Relaxed structures from a DFT study of W on Si's site near the interface of SiO2 on Si(001) (model 3)

They can include metastable forms and reference structures, such as a clean host or a free molecule. Learned potentials proposed many of the starting structures, and made any amorphous part.

A periodic cell (H6O69Si132W, charge -2), relaxed in r2SCAN:
208
Lattice="10.8886 0 0 0 10.8886 0 0.5359 0.1607 30.0152" pbc="T T T"
O 8.3 2.701 0.201
O 2.828 8.237 0.155
Si 7.129 1.559 0.591
Si 1.652 7.183 0.645
Si 1.319 1.222 0.732
Si 4.294 4.378 0.747
Si 3.998 9.303 0.687
Si 9.414 3.758 0.795
Si 7.425 7.396 0.801
Si 9.085 9.135 0.752
Si 5.574 2.808 1.95
Si 8.198 0.013 2.026
Si 8.311 5.512 1.951
Si 2.797 5.603 2.021
Si 5.572 8.195 2.039
Si 0.045 8.261 1.972
Si 2.847 10.895 2.009
Si 0.062 2.632 2.128
Si 4.21 1.421 3.322
Si 1.471 4.116 3.334
Si 6.91 4.17 3.342
Si 4.218 6.846 3.42
Si 9.696 6.8 3.367
Si 1.43 9.586 3.373
Si 6.837 9.605 3.428
Si 9.587 1.295 3.454
Si 2.845 2.763 4.693
Si 8.253 2.769 4.708
Si 0.138 5.452 4.742
Si 2.821 8.224 4.717
Si 8.273 8.19 4.685
Si 5.513 0.082 4.765
Si 5.559 5.464 4.757
Si 0.095 10.884 4.795
Si 1.471 1.405 6.08
Si 6.908 1.423 6.102
Si 4.193 4.106 6.096
Si 9.638 4.097 6.082
Si 1.495 6.831 6.088
Si 6.923 6.848 6.091
Si 9.614 9.516 6.111
Si 4.157 9.584 6.1
Si 10.991 2.744 7.448
Si 8.285 5.465 7.431
Si 5.543 8.217 7.435
Si 10.998 8.169 7.441
Si 8.266 10.919 7.442
Si 2.809 0.042 7.452
Si 5.551 2.765 7.458
Si 2.845 5.473 7.452
Si 4.184 1.4 8.793
Si 9.632 1.378 8.822
Si 1.481 4.095 8.801
Si 6.931 4.114 8.809
Si 4.206 6.841 8.819
Si 9.653 6.804 8.8
Si 1.457 9.544 8.801
Si 6.896 9.572 8.81
Si 5.527 0.059 10.148
Si 11.012 5.438 10.148
Si 8.271 8.171 10.108
Si 8.275 2.746 10.178
Si 2.853 2.752 10.161
Si 5.58 5.472 10.16
Si 2.825 8.204 10.162
Si 10.995 10.891 10.165
Si 1.501 1.366 11.501
Si 6.863 1.413 11.538
Si 4.232 4.104 11.525
Si 9.664 4.097 11.534
Si 1.492 6.784 11.505
Si 6.949 6.828 11.52
Si 9.609 9.507 11.484
Si 4.173 9.602 11.512
Si 11.045 2.718 12.838
Si 10.949 8.099 12.804
Si 5.566 8.233 12.789
Si 8.204 10.857 12.79
Si 2.899 5.462 12.871
Si 8.308 5.462 12.896
Si 2.833 10.935 12.925
Si 5.545 2.786 12.965
Si 9.594 1.318 14.056
Si 1.418 9.443 14.108
Si 1.558 4.057 14.202
Si 4.272 6.902 14.183
Si 6.875 9.531 14.228
Si 6.96 4.162 14.322
Si 9.658 6.795 14.303
Si 4.185 1.419 14.359
Si 10.87 10.748 15.367
Si 8.369 2.678 15.51
Si 2.808 8.184 15.492
Si 11.096 5.391 15.56
Si 5.753 5.759 15.621
Si 8.254 8.192 15.605
Si 5.569 10.905 15.645
Si 3.035 2.979 15.733
O 1.052 0.852 16.123
Si 10.107 3.644 16.756
Si 4.209 4.631 16.841
Si 7.253 1.145 16.894
Si 1.787 6.565 16.851
Si 4.005 9.625 16.872
Si 9.386 9.751 16.876
Si 0.813 2.007 17.231
O 2.328 2.608 17.231
Si 6.915 7.121 17.216
O 3.007 5.614 17.407
O 8.335 10.904 17.418
H 3.109 10.549 17.624
O 4.992 4.001 18.13
H 9.728 4.022 18.131
O 6.72 1.972 18.205
O 1.071 7.215 18.166
O 9.975 8.993 18.218
Si 5.398 8.525 18.349
O 11.198 1.251 18.576
O 7.551 4.427 18.839
Si 6.296 3.391 18.851
O 9.559 6.423 18.908
Si 10.61 7.669 18.915
Si 7.984 5.992 19.076
O 6.017 9.798 19.217
O 4.808 7.494 19.503
Si 10.931 1.214 20.162
O 5.858 3.125 20.372
O 11.045 8.088 20.418
O 9.347 1.146 20.545
O 4.705 0.773 20.729
O 7.736 6.233 20.679
Si 5.68 10.376 20.698
O 0.712 10.73 20.732
O 0.687 2.559 20.756
O 3.283 2.923 21.014
Si 4.607 7.639 21.107
Si 4.753 2.317 21.225
Si 10.953 9.386 21.377
O 7.061 10.844 21.367
O 1.635 4.915 21.489
O 3.091 7.2 21.453
O 4.928 9.182 21.509
Si 1.828 3.294 21.623
O 9.376 9.657 21.644
Si 8.615 0.199 21.657
O 5.581 6.681 21.96
Si 7.05 6.042 22.14
Si 2.429 6.031 22.353
O 6.976 4.495 22.63
O 5.244 2.465 22.762
O 0.83 9.106 22.762
O 8.761 0.868 23.103
O 1.627 2.75 23.125
O 3.601 5.227 23.125
O 7.819 6.86 23.3
O 1.506 6.688 23.492
Si 6.233 3.432 23.619
H 2.036 3.2 23.874
Si 0.741 8.028 23.963
O 10.115 7.607 24.212
O 7.25 2.5 24.442
Si 8.15 1.159 24.573
O 5.377 4.269 24.71
Si 3.991 5.091 24.685
Si 8.665 7.107 24.657
O 7.277 10.757 25.044
O 2.758 4.228 25.297
O 1.369 8.651 25.293
O 4.158 6.537 25.367
O 9.437 1.451 25.495
O 8.774 5.728 25.507
O 8.04 8.267 25.577
O 5.529 8.798 25.753
H 2.853 10.605 25.89
Si 7.015 9.448 25.993
O 0.787 2.699 26.157
Si 4.616 7.654 26.462
Si 2.178 9.434 26.46
Si 2.027 3.616 26.612
Si 10.192 2.234 26.681
O 9.45 3.633 27.035
Si 9.004 5.188 27.025
O 3.288 8.384 27.036
O 3.116 2.702 27.365
O 1.6 4.862 27.533
O 7.172 9.863 27.535
O 7.502 1.645 27.584
O 5.288 4.209 27.566
O 5.442 6.868 27.612
O 1.14 9.925 27.599
O 10.182 6.089 27.718
O 7.632 5.377 27.846
O 10.442 1.178 27.891
Si 6.068 5.49 28.205
Si 4.363 3.09 28.315
W 6.596 0.544 28.546
Si 0.582 5.565 28.573
Si 11.048 10.735 28.608
O 5.102 1.747 28.733
O 9.916 9.718 29.173
O 1.404 6.727 29.336
H 7.642 7.367 29.384
O 5.399 10.139 29.517
O 10.902 4.454 29.589
H 2.426 2.191 29.679
O 3.832 3.839 29.656
O 5.863 5.448 29.821
O 0.939 0.269 29.955

A periodic cell (H6O69Si132W, charge +2), relaxed in r2SCAN:
208
Lattice="10.8886 0 0 0 10.8886 0 0.5359 0.1607 30.0152" pbc="T T T"
O 8.184 2.621 0.138
O 2.929 7.996 0.057
Si 7.094 1.418 0.55
Si 4.162 8.962 0.512
Si 1.678 7.031 0.578
Si 1.137 1.403 0.713
Si 4.393 4.166 0.65
Si 9.141 9.069 0.716
Si 9.274 3.712 0.751
Si 7.452 7.333 0.782
O 3.585 10.428 0.87
Si 2.786 5.386 1.903
Si 0.11 8.195 1.928
Si 2.671 0.263 2.047
Si 5.625 2.711 2.01
Si 8.278 5.468 1.95
Si 8.202 10.802 2.021
Si 5.604 8.045 2.064
Si 10.77 2.658 2.171
Si 1.405 4.068 3.318
Si 4.164 6.697 3.341
Si 9.699 6.772 3.328
Si 1.427 9.575 3.32
Si 4.173 1.452 3.39
Si 6.933 4.109 3.365
Si 6.793 9.557 3.411
Si 9.519 1.239 3.476
Si 2.782 2.771 4.741
Si 0.119 5.439 4.74
Si 8.258 8.149 4.671
Si 2.817 8.166 4.651
Si 5.484 0.043 4.77
Si 8.234 2.716 4.768
Si 5.517 5.404 4.752
Si 10.964 10.836 4.78
Si 1.44 1.355 6.079
Si 6.869 1.378 6.123
Si 4.16 4.085 6.12
Si 9.642 4.062 6.086
Si 1.484 6.815 6.064
Si 6.905 6.796 6.06
Si 4.144 9.515 6.07
Si 9.594 9.479 6.1
Si 8.269 5.43 7.433
Si 10.987 8.14 7.448
Si 5.534 8.169 7.432
Si 2.793 10.878 7.444
Si 5.52 2.729 7.485
Si 10.988 2.708 7.47
Si 2.825 5.473 7.476
Si 8.255 10.885 7.458
Si 9.623 1.349 8.83
Si 4.157 1.355 8.795
Si 1.476 4.071 8.806
Si 6.914 4.086 8.813
Si 4.2 6.821 8.831
Si 9.639 6.771 8.794
Si 1.444 9.515 8.805
Si 6.885 9.53 8.805
Si 8.264 8.143 10.133
Si 2.843 2.724 10.188
Si 8.265 2.725 10.2
Si 11.001 5.416 10.172
Si 5.575 5.452 10.19
Si 2.82 8.185 10.192
Si 5.517 10.915 10.163
Si 10.992 10.871 10.193
Si 1.495 1.346 11.527
Si 6.856 1.389 11.541
Si 4.228 4.081 11.544
Si 1.486 6.763 11.518
Si 6.946 6.804 11.545
Si 9.606 9.484 11.499
Si 4.172 9.578 11.535
Si 9.655 4.076 11.553
Si 10.947 8.078 12.844
Si 5.567 8.217 12.838
Si 8.197 10.84 12.817
Si 11.042 2.703 12.887
Si 2.894 5.448 12.906
Si 8.31 5.445 12.942
Si 5.557 2.769 12.997
Si 2.836 10.922 12.967
Si 9.58 1.304 14.081
Si 1.425 9.422 14.135
Si 1.553 4.056 14.238
Si 4.272 6.88 14.219
Si 9.662 6.779 14.346
Si 6.882 9.524 14.266
Si 4.201 1.405 14.381
Si 6.965 4.148 14.363
Si 10.886 10.748 15.399
Si 2.81 8.169 15.537
Si 8.381 2.669 15.565
Si 11.101 5.382 15.627
Si 8.275 8.203 15.649
Si 5.77 5.763 15.668
Si 5.578 10.902 15.693
Si 3.067 2.986 15.754
O 1.078 0.903 16.056
Si 10.124 3.628 16.817
Si 4.228 4.632 16.891
Si 1.795 6.563 16.92
Si 3.998 9.631 16.897
Si 9.415 9.76 16.934
Si 7.263 1.143 16.953
Si 0.859 1.995 17.237
O 2.368 2.603 17.237
Si 6.928 7.138 17.25
O 3.019 5.606 17.443
O 8.35 10.903 17.45
H 3.089 10.56 17.626
O 6.742 1.98 18.249
O 5.012 3.991 18.16
H 9.743 3.992 18.193
O 1.093 7.225 18.227
O 10.001 8.997 18.258
Si 5.397 8.546 18.381
O 0.407 1.174 18.547
Si 6.321 3.404 18.895
O 7.569 4.448 18.853
O 9.578 6.43 18.925
Si 10.628 7.676 18.976
Si 8.004 6.007 19.102
O 6.007 9.836 19.214
O 4.804 7.518 19.521
Si 10.988 1.204 20.131
O 9.384 1.134 20.413
O 5.888 3.152 20.414
O 11.034 8.106 20.48
O 0.716 2.575 20.7
O 7.733 6.288 20.687
Si 5.692 10.412 20.706
O 4.717 0.806 20.753
O 0.754 10.745 20.764
O 3.304 2.96 21.032
Si 4.601 7.679 21.128
Si 4.767 2.346 21.252
O 7.09 10.883 21.337
O 1.654 4.95 21.449
Si 10.971 9.422 21.424
O 3.081 7.258 21.475
O 4.955 9.214 21.522
Si 8.645 0.268 21.575
Si 1.829 3.327 21.589
O 9.401 9.731 21.703
O 5.565 6.708 21.976
Si 7.045 6.1 22.144
Si 2.415 6.065 22.338
O 6.998 4.558 22.647
O 5.26 2.504 22.791
O 0.837 9.139 22.817
O 8.804 1.094 22.95
O 1.586 2.813 23.102
O 3.585 5.283 23.145
O 7.8 6.952 23.299
O 1.467 6.683 23.482
Si 6.239 3.499 23.617
H 2.031 3.273 23.82
Si 0.745 8.03 23.981
O 10.117 7.633 24.273
Si 8.183 1.255 24.415
O 7.268 2.584 24.47
Si 8.651 7.157 24.648
O 5.38 4.331 24.715
Si 4.014 5.183 24.689
O 7.299 10.805 24.768
O 1.402 8.6 25.329
O 2.783 4.353 25.37
O 4.253 6.643 25.359
O 9.413 1.421 25.452
O 8.688 5.765 25.493
O 8.041 8.34 25.588
Si 7.077 9.599 25.817
O 5.572 8.986 25.87
H 2.819 10.636 25.868
O 0.828 2.684 26.137
Si 4.672 7.753 26.466
Si 2.184 9.449 26.451
Si 10.216 2.22 26.592
Si 2.095 3.567 26.596
O 9.38 3.571 26.949
Si 8.992 5.151 26.956
O 3.343 8.463 27.067
O 3.25 2.595 27.227
O 7.422 10.36 27.27
O 5.247 4.368 27.429
O 10.248 5.983 27.599
O 5.532 6.982 27.622
O 1.15 9.934 27.609
O 1.684 4.658 27.706
O 10.385 1.172 27.831
O 5.674 1.788 27.908
O 7.663 5.345 27.867
Si 4.577 3.029 28.012
Si 6.094 5.561 28.156
Si 0.564 5.452 28.549
W 6.423 0.276 28.602
Si 11.035 10.761 28.566
O 9.905 9.743 29.166
O 1.349 6.645 29.311
O 5.771 9.614 29.333
H 7.631 7.307 29.375
O 4.285 3.271 29.576
O 10.774 4.41 29.574
H 2.229 2.484 29.728
O 5.808 5.4 29.761
O 0.92 0.364 29.9

A periodic cell (H6O69Si132W, charge +1, net moment 1 μB), relaxed in r2SCAN:
208
Lattice="10.8886 0 0 0 10.8886 0 0.5359 0.1607 30.0152" pbc="T T T"
O 2.908 8.128 0.026
O 8.297 2.739 0.272
Si 4.222 9.09 0.273
Si 1.694 7.116 0.553
Si 1.177 1.444 0.734
Si 4.375 4.165 0.695
Si 9.421 3.826 0.838
Si 7.512 7.385 0.777
Si 9.179 9.133 0.756
O 3.746 10.584 0.77
Si 7.269 1.634 0.936
Si 2.809 5.465 1.888
Si 5.63 8.167 1.945
Si 0.163 8.27 1.945
Si 2.799 0.35 1.993
Si 8.37 5.566 1.995
Si 5.676 2.87 2.135
Si 10.864 2.705 2.242
Si 8.345 10.864 2.152
Si 4.227 6.798 3.291
Si 1.534 9.658 3.293
Si 4.236 1.517 3.429
Si 1.479 4.142 3.359
Si 7.024 4.239 3.446
Si 9.768 6.861 3.377
Si 6.83 9.605 3.408
Si 9.631 1.308 3.585
Si 2.88 8.226 4.638
Si 8.297 8.216 4.691
Si 5.537 0.088 4.785
Si 2.846 2.834 4.77
Si 8.294 2.784 4.813
Si 0.172 5.497 4.769
Si 5.575 5.525 4.76
Si 0.199 10.89 4.817
Si 1.516 1.421 6.13
Si 6.918 1.431 6.145
Si 9.697 4.126 6.131
Si 4.226 4.165 6.13
Si 1.544 6.88 6.077
Si 6.955 6.877 6.104
Si 9.659 9.543 6.109
Si 4.19 9.566 6.09
Si 8.309 0.05 7.465
Si 0.147 2.758 7.497
Si 5.565 2.785 7.49
Si 2.875 5.526 7.481
Si 8.306 5.483 7.456
Si 0.141 8.186 7.452
Si 5.577 8.231 7.459
Si 2.851 10.924 7.471
Si 4.207 1.407 8.818
Si 1.522 4.123 8.827
Si 6.953 4.128 8.837
Si 9.682 6.82 8.815
Si 1.48 9.559 8.823
Si 6.932 9.587 8.826
Si 9.661 1.397 8.856
Si 4.239 6.868 8.853
Si 8.297 8.181 10.14
Si 5.559 0.07 10.176
Si 2.875 2.76 10.195
Si 8.293 2.76 10.216
Si 5.602 5.483 10.198
Si 11.033 5.452 10.177
Si 2.848 8.22 10.199
Si 11.023 10.906 10.2
Si 1.521 1.379 11.541
Si 1.511 6.793 11.535
Si 9.632 9.518 11.514
Si 4.2 9.615 11.545
Si 6.884 1.42 11.57
Si 4.253 4.112 11.562
Si 9.685 4.109 11.567
Si 6.973 6.836 11.552
Si 10.966 8.101 12.845
Si 5.583 8.235 12.831
Si 8.219 10.86 12.83
Si 11.058 2.723 12.887
Si 2.908 5.465 12.913
Si 8.327 5.467 12.94
Si 5.565 2.787 13.009
Si 2.854 10.945 12.969
Si 9.599 1.323 14.098
Si 1.437 9.445 14.142
Si 4.282 6.903 14.22
Si 1.567 4.061 14.251
Si 9.675 6.799 14.345
Si 6.894 9.531 14.269
Si 4.204 1.421 14.406
Si 6.976 4.164 14.362
Si 10.886 10.749 15.406
Si 2.817 8.184 15.537
Si 8.376 2.681 15.565
Si 11.103 5.391 15.611
Si 5.758 5.752 15.658
Si 8.272 8.196 15.651
Si 5.583 10.9 15.687
Si 3.039 2.971 15.791
O 1.076 0.879 16.111
Si 10.117 3.643 16.809
Si 7.261 1.138 16.942
Si 4.211 4.629 16.885
Si 1.793 6.567 16.902
Si 4.013 9.628 16.911
Si 9.406 9.753 16.931
Si 6.923 7.111 17.242
Si 0.816 1.991 17.261
O 2.329 2.597 17.284
O 3.016 5.618 17.445
O 8.347 10.902 17.457
H 3.116 10.556 17.655
O 6.713 1.955 18.245
O 4.998 4 18.164
H 9.738 4.017 18.183
O 1.073 7.212 18.212
O 9.978 8.984 18.268
Si 5.399 8.508 18.379
O 11.16 1.169 18.552
Si 6.289 3.374 18.892
O 7.55 4.404 18.882
O 9.555 6.407 18.936
Si 10.607 7.651 18.959
Si 7.982 5.971 19.094
O 6.018 9.771 19.259
O 4.795 7.466 19.511
Si 10.885 1.169 20.14
O 5.82 3.095 20.402
O 9.3 1.097 20.537
O 11.028 8.058 20.47
O 0.622 2.542 20.682
O 7.701 6.238 20.688
Si 5.649 10.34 20.735
O 4.672 0.735 20.757
O 0.68 10.711 20.751
O 3.223 2.883 20.999
Si 4.568 7.601 21.111
Si 4.694 2.286 21.225
O 1.558 4.892 21.409
O 3.046 7.17 21.439
Si 10.935 9.37 21.408
O 7.022 10.805 21.434
O 4.901 9.136 21.536
Si 1.752 3.269 21.563
Si 8.584 0.163 21.661
O 9.356 9.632 21.694
O 5.516 6.615 21.972
Si 6.999 6.007 22.126
Si 2.352 5.988 22.289
O 6.963 4.457 22.624
O 5.163 2.456 22.775
O 0.816 9.099 22.799
O 8.735 0.856 23.114
O 1.5 2.736 23.066
O 3.495 5.125 23.059
O 7.746 6.836 23.302
O 1.451 6.636 23.459
Si 6.173 3.422 23.596
H 1.98 3.122 23.804
Si 0.709 7.978 23.95
O 10.075 7.571 24.195
Si 8.062 1.135 24.538
O 7.154 2.467 24.462
Si 3.898 5.026 24.606
Si 8.637 7.051 24.618
O 5.334 4.302 24.679
O 7.164 10.726 25.022
O 2.739 4.112 25.287
O 3.945 6.491 25.279
O 1.308 8.554 25.326
O 8.741 5.679 25.483
O 9.254 1.379 25.599
O 8.01 8.223 25.562
O 5.448 8.658 25.601
Si 6.899 9.34 25.801
H 2.782 10.571 25.784
O 0.684 2.696 26.105
Si 4.495 7.556 26.351
Si 2.129 9.417 26.413
Si 1.942 3.584 26.581
Si 10.123 2.212 26.665
Si 8.929 5.141 26.997
O 3.286 8.412 27.011
O 9.32 3.567 27.058
O 2.951 2.651 27.431
O 6.909 9.75 27.434
O 5.256 3.994 27.494
O 1.528 4.847 27.487
O 5.31 6.713 27.478
O 1.149 9.963 27.587
O 10.089 6.035 27.727
O 7.532 5.32 27.78
O 10.389 1.194 27.9
O 4.98 1.279 28.006
Si 5.962 5.354 28.088
Si 4.371 2.802 28.155
Si 0.524 5.55 28.54
W 6.034 10.785 28.64
Si 11.076 10.785 28.599
O 9.94 9.781 29.193
O 1.363 6.728 29.27
H 7.733 7.29 29.364
O 10.904 4.453 29.607
O 7.129 0.879 29.718
H 2.123 2.576 29.734
O 4.283 3.157 29.723
O 5.727 5.347 29.697
O 1.003 0.375 29.91

A periodic cell (H6O69Si132W), relaxed in r2SCAN:
208
Lattice="10.8886 0 0 0 10.8886 0 0.5359 0.1607 30.0152" pbc="T T T"
O 2.717 8.147 0.228
O 8.405 2.878 0.31
Si 7.314 1.713 0.647
Si 3.868 9.242 0.617
Si 1.289 1.238 0.692
Si 4.274 4.349 0.722
Si 1.545 7.099 0.669
Si 9.089 9.136 0.715
Si 7.438 7.403 0.751
Si 9.553 3.894 0.869
Si 2.85 0.033 1.944
Si 5.607 2.81 1.908
Si 5.573 8.245 1.926
Si 8.246 0.031 2.002
Si 2.773 5.561 2.013
Si 8.347 5.586 1.975
Si 10.9 8.26 1.988
Si 0.126 2.659 2.16
Si 4.236 1.421 3.279
Si 6.943 4.184 3.308
Si 4.221 6.878 3.336
Si 1.442 9.601 3.33
Si 9.621 1.314 3.443
Si 1.5 4.117 3.381
Si 9.686 6.846 3.418
Si 6.834 9.628 3.369
Si 5.527 0.088 4.739
Si 2.88 2.757 4.696
Si 8.271 2.779 4.694
Si 5.563 5.497 4.7
Si 2.834 8.234 4.676
Si 8.255 8.231 4.693
Si 0.145 5.472 4.755
Si 0.12 10.896 4.776
Si 1.491 1.406 6.072
Si 6.92 1.433 6.08
Si 4.222 4.127 6.07
Si 9.647 4.106 6.079
Si 1.514 6.852 6.074
Si 6.918 6.86 6.07
Si 9.627 9.544 6.099
Si 4.169 9.588 6.072
Si 2.824 0.044 7.445
Si 8.28 0.051 7.438
Si 11.012 2.749 7.441
Si 5.571 2.779 7.444
Si 2.862 5.486 7.439
Si 8.285 5.479 7.419
Si 5.544 8.22 7.425
Si 11.009 8.184 7.431
Si 4.197 1.413 8.778
Si 9.648 1.392 8.819
Si 1.496 4.108 8.789
Si 6.941 4.126 8.806
Si 4.214 6.85 8.815
Si 9.661 6.815 8.784
Si 1.467 9.554 8.796
Si 6.907 9.58 8.792
Si 5.539 0.067 10.142
Si 11.019 5.45 10.144
Si 8.279 8.18 10.109
Si 2.862 2.759 10.16
Si 8.286 2.759 10.184
Si 5.588 5.481 10.166
Si 2.832 8.209 10.167
Si 11.008 10.903 10.17
Si 1.512 1.377 11.508
Si 6.873 1.418 11.535
Si 4.238 4.113 11.53
Si 9.675 4.109 11.538
Si 1.496 6.792 11.508
Si 6.959 6.836 11.522
Si 9.618 9.517 11.485
Si 4.186 9.608 11.513
Si 10.955 8.104 12.82
Si 5.574 8.238 12.805
Si 8.21 10.863 12.803
Si 11.053 2.725 12.856
Si 2.9 5.47 12.886
Si 8.318 5.47 12.911
Si 2.845 10.943 12.938
Si 5.556 2.79 12.976
Si 9.596 1.327 14.069
Si 1.429 9.449 14.12
Si 1.56 4.066 14.223
Si 4.277 6.906 14.197
Si 6.886 9.535 14.244
Si 6.968 4.17 14.335
Si 9.665 6.802 14.32
Si 4.198 1.423 14.374
Si 10.881 10.756 15.385
Si 8.373 2.687 15.534
Si 2.815 8.19 15.515
Si 11.098 5.396 15.586
Si 5.757 5.763 15.64
Si 8.263 8.2 15.628
Si 5.578 10.909 15.663
Si 3.038 2.979 15.757
O 1.065 0.875 16.112
Si 10.113 3.648 16.783
Si 7.259 1.149 16.916
Si 4.212 4.633 16.861
Si 1.791 6.571 16.876
Si 4.011 9.637 16.89
Si 9.399 9.758 16.901
Si 0.818 2.003 17.249
Si 6.92 7.125 17.232
O 2.332 2.608 17.251
O 3.012 5.618 17.419
O 8.344 10.911 17.43
H 3.11 10.567 17.627
O 4.998 4.004 18.141
O 6.721 1.972 18.22
H 9.729 4.025 18.155
O 1.073 7.219 18.186
O 9.982 8.994 18.235
Si 5.403 8.534 18.366
O 11.187 1.214 18.566
Si 6.296 3.391 18.87
O 7.553 4.426 18.851
O 9.559 6.422 18.915
Si 10.611 7.666 18.936
Si 7.986 5.989 19.091
O 6.027 9.802 19.234
O 4.803 7.498 19.503
Si 10.915 1.205 20.156
O 5.846 3.119 20.384
O 11.039 8.083 20.44
O 9.329 1.143 20.538
O 4.683 0.768 20.726
O 0.665 2.567 20.713
O 7.729 6.237 20.69
Si 5.668 10.379 20.713
O 0.694 10.731 20.749
O 3.26 2.928 20.997
Si 4.592 7.639 21.108
Si 4.725 2.313 21.219
O 3.071 7.21 21.442
Si 10.933 9.386 21.391
O 7.039 10.864 21.398
O 1.603 4.924 21.456
O 4.924 9.177 21.518
Si 1.798 3.302 21.59
O 9.35 9.652 21.64
Si 8.602 0.199 21.652
O 5.555 6.665 21.955
Si 7.025 6.031 22.138
Si 2.401 6.032 22.324
O 6.963 4.481 22.625
O 5.207 2.459 22.762
O 0.788 9.106 22.788
O 8.776 0.863 23.108
O 1.577 2.757 23.091
O 3.574 5.206 23.08
O 7.772 6.851 23.315
O 1.498 6.685 23.486
Si 6.205 3.423 23.604
H 2.021 3.189 23.829
Si 0.71 8.007 23.966
O 10.089 7.555 24.217
O 7.213 2.48 24.442
Si 8.117 1.143 24.547
Si 3.967 5.08 24.634
O 5.357 4.269 24.699
Si 8.637 7.073 24.656
O 7.236 10.739 25.021
O 2.743 4.209 25.259
O 4.123 6.53 25.312
O 1.301 8.631 25.317
O 8.727 5.691 25.511
O 9.328 1.411 25.578
O 8.019 8.244 25.589
O 5.495 8.783 25.775
Si 6.981 9.423 25.937
H 2.849 10.56 25.86
O 0.728 2.733 26.129
Si 4.564 7.616 26.433
Si 2.154 9.41 26.449
Si 1.998 3.624 26.566
Si 10.168 2.225 26.683
Si 8.956 5.149 27.023
O 3.242 8.335 27.021
O 9.35 3.574 27.071
O 3.064 2.685 27.334
O 1.607 4.883 27.488
O 7.159 9.882 27.51
O 5.3 4.111 27.578
O 5.385 6.803 27.572
O 1.163 9.946 27.615
O 10.145 6.034 27.712
O 10.444 1.186 27.9
O 7.593 5.355 27.853
Si 6.026 5.446 28.182
Si 4.315 3.027 28.285
Si 0.581 5.567 28.53
W 6.201 0.186 28.582
Si 11.043 10.734 28.603
O 5.018 1.631 28.683
O 7.577 1.305 29.12
O 9.902 9.707 29.138
O 4.874 9.892 29.116
O 1.348 6.759 29.296
H 7.693 7.315 29.336
H 2.319 2.175 29.578
O 11.009 4.464 29.603
O 3.84 3.731 29.663
O 5.801 5.449 29.796
O 0.876 0.259 29.992
